First-principles data

We ran r²SCAN on extra F atom at an interstitial site near the amorphous Al2O3/amorphous InGaZn4O7 interface (located 0.3 Å inside the amorphous Al2O3 layer from interface 1, coordinated by 2 Al at charge +3 and by 1 Al + 1 Zn at charge -1) (remark: one site in one model; shallow levels aren't counted; a charge that is stable in HSE06 wasn't tried in r2SCAN) and found that its lowest-formation-energy charge state with the Fermi level at the valence band edge of amorphous InGaZn4O7 is 0.00 e and its stable charge q with the Fermi energy at the amorphous InGaZn4O7 conduction-band edge is -1 e. We ran HSE06 on extra F atom at an interstitial site near the amorphous HfO2/amorphous InGaZn4O7 interface (0.4 Å deep in the amorphous InGaZn4O7 measured from interface #2, number of Hf bonds 2 for charge +1 e and 1 for charge -1 e) (remark: one site in one model; shallow levels aren't counted; includes a wider rearrangement of the stack; the defect moves or rebonds away from this site; its depth differs with its charge) and found that its lowest-formation-energy charge state with the Fermi level at the valence band edge of amorphous InGaZn4O7 is 1 e and its stable charge q with the Fermi energy at the amorphous InGaZn4O7 conduction-band edge is -1 e.